Simulation summary

| crystal | system | functional | remark | result |
|---|---|---|---|---|
| reaction H$_2$O* + F* → HF* + OH* on Ir(211) precovered with 12.8 F per nm² | in-plane cell area 1.09 nm² | RPBE//rev-vdW-DF2 | not checked against measurements; the layer rearranges into a higher form than its reference, and a lower one may exist; an adsorbed state may be short-lived | reaction energy relative to isolated adsorbed species, without coadsorbate interactions 1.43 eV |
| H-terminated InN(0001) apart from the reaction site | reaction SiH4(g) + NH2* → NH(SiH3)* + H2(g) (exchange with a surface group; the molecule's Si atom gives one of its own H atoms to the leaving group, and takes the surface's) at a surface In atom, 3/4 ML H, with an H-terminated In neighbour, 1.30 nm² supercell | r2SCAN+rVV10 | not checked against measurements; the surface rearranged as it relaxed | ΔE$_{rxn}$ from the separated reactants to the separated products -0.29 eV |
| reaction Al(dmap)Cl* → AlCl* + dmap* on Al-terminated Ni2Al3(10-11) | dmap: 1-dimethylamino-2-propoxide | RPBE//rev-vdW-DF2 | this method puts whole depositions too far uphill | reaction energy relative to isolated adsorbed species, without coadsorbate interactions -0.19 eV |
| reaction NH$_3$* + I* → NH$_2$* + HI* on Si-terminated Mo$_5$Si$_3$(110) | - | rev-vdW-DF2 | not checked against measurements | reaction energy relative to isolated adsorbed species, without coadsorbate interactions 1.13 eV |
| elementary step SiHCl$_3$* → SiHCl$_2$* + Cl* on the Si termination of TaSi$_2$(10$\bar{1}$2) at 7.9 nm⁻² Br precoverage | in-plane cell area 1.53 nm² | optB88-vdW//rev-vdW-DF2 | not checked against measurements; the surface itself rearranges; the layer rearranges into a lower form than its reference; the layer rearranges into a higher form than its reference, and a lower one may exist; the layer has a lower arrangement that the search missed; may include a further rebuilding of the surface | reaction energy relative to isolated adsorbed species, without coadsorbate interactions 1.09 eV |
| the reaction SiBrI2* → SiI2* + Br* on Si-terminated HfSi(210) (axes b < c < a) | - | rev-vdW-DF2 | not checked against measurements | reaction energy relative to isolated adsorbed species, without coadsorbate interactions -0.46 eV |
| dissociation of adsorbed CH$_3$NH into CH$_3$N* and H* on Al-terminated NiAl(100) | - | r2SCAN+rVV10//rev-vdW-DF2 | not checked against measurements | reaction energy relative to isolated adsorbed species, without coadsorbate interactions 0.39 eV |
| amorphous InGaZnO4 | reaction Zn-O + H2 → Zn-H + H-O of one molecule with one Zn-O bond, at one 1.99 Å bond picked as typical, with the attacked Zn bonded to 4 O, and the leaving O to 3 Zn and 1 In at angles of 107°, 108° and 126° to the bond | r2SCAN+rVV10 | this method missed its lab check on reaction energies; a learned potential made the glass; other bonds change too; the search is unsure in glasses with a metal; reducing the cations instead may be far more favourable | energy of the product minus that of the free molecule plus the empty glass 1.26 eV |
| the reaction AlH(CH3)2* → AlH(CH3)* + CH3* on Al-terminated RuAl(100) precovered with 3.1 (Cp) per nm² | 1.61 nm² cell | RPBE//rev-vdW-DF2 | this method puts whole depositions too far uphill; an adsorbed state may be short-lived | reaction energy relative to isolated adsorbed species, without coadsorbate interactions 0.36 eV |
| reaction SiH$_2$I$_2$* → SiHI$_2$* + H* on Ni-terminated δ-Ni$_2$Si(100) (axes b < a < c) precovered with 5.7 CO per nm² | in-plane cell area 1.05 nm² | RPBE//rev-vdW-DF2 | not checked against measurements; the layer rearranges into a higher form than its reference, and a lower one may exist; it may split as it lands | reaction energy relative to isolated adsorbed species, without coadsorbate interactions -0.16 eV |
| GeSe in the amorphous state | reaction Ge-Ge + HCl → Ge-Cl + H-Ge of one molecule with one Ge-Ge bond, at one representative 2.47 Å bond, attacked Ge coordinated to 2 Se and 2 Ge, leaving Ge coordinated to 2 Se and 2 Ge at 91°, 102° and 151° to that bond | PBE0-D3(BJ) on r2SCAN+rVV10 geometries | the same calculation in r2SCAN+rVV10 missed its lab check on reaction energies; a learned potential made the glass | energy of the product minus that of the free molecule plus the empty glass 1.41 eV |
| fluorinated m-HfO$_2$($\bar{1}$11), F areal density 18.3 × 10¹⁴ cm⁻² | ligand transfer F* + SiCl(CH3)3 → Cl* + SiF(CH3)3, which hands Cl to a top Hf atom (originally bonded to 5 F and 3 O), surface area of 1.31 nm² per cell | r2SCAN+rVV10 | not checked against measurements; a surface atom is also pulled from its site; the product has a lower form; the starting site has a lower form; the surface is metastable, as it has a lower form | ΔE$_{rxn}$ (separated reactants → separated products) 0.77 eV; product desorption energy 0.57 eV |
| β-Si$_3$N$_4$(0001) with surface densities of 6.0 NH$_2$/nm² and 6.0 NH/nm² | etch step (*N)2(*NH)SiF + HF(g) → (*N)2SiF2···*NH2 (HF adding across the Si-N back bond (to *NH), with a neighbouring group of the surface as the proton's relay), surface area of 1.50 nm² per cell | RPBE//r2SCAN+rVV10 | not checked against measurements; other bonds change too | E(product) − E(separated reactants) 0.65 eV |
| reaction Ta((CH3)3CN)(N(CH3)2)(NH)* + H* → Ta((CH3)3CN)(NH)* + HN(CH3)2* on N-terminated ε-TaN(10-11) | - | r2SCAN+rVV10//rev-vdW-DF2 | this method puts whole depositions too far uphill | reaction energy relative to isolated adsorbed species, without coadsorbate interactions 1.27 eV |
| 4H-SiC(0001), with one H on each top Si atom | etch step (*C)3SiH + H2O2(g) → (*C)2SiH(OH) + *C(OH) (H2O2 breaking the Si-C back bond), 0.98 nm² cell | r2SCAN+rVV10 | not checked against measurements; on the hexagonally stacked one of this polytype's two terraces; other bonds change too | E(product) − E(separated reactants) -0.30 eV |
| (101) face of α-cristobalite (SiO$_2$) bearing 4.9 single silanols (≡Si–OH) per square nanometre | reaction Al-O-H* + Sn(NMe2)4 → Al-O-Sn(NMe2)3* + HNMe2 (next cycle's ligand exchange; following O-H* + AlMe3 → O-AlMe2* + CH4 and then O-AlMe2* + H2O → O-AlMe(OH)* + CH4 and then O-AlMe(OH)* + H2O → O-Al(OH)2* + CH4; the grafted Al is bonded to one O and one OH of the surface), in-plane supercell area of 1.63 nm² | rev-vdW-DF2//r2SCAN+rVV10 | not checked against measurements; the starting surface has a lower form | ΔE$_{rxn}$ (separated reactants → separated products) -1.17 eV; reaction energy from separated reactants to separated products at the most favorable site found -1.38 eV; ΔE (separated reactants → adsorbed products, before desorption) -1.93 eV; desorption energy of the gas-phase product 0.76 eV |